r2SCAN meta-GGA gives Cl at the Σ11 (113)[1-10] STGB in fcc Cu (substituting for Cu, 1.18 solute atoms per nm²) a minimum Cl-Cu distance of 2.34 Å, a Cl solute Bader net charge of -0.61 e and a solute-induced expansion normal to the boundary (relative to the clean boundary) of 0.06 Å.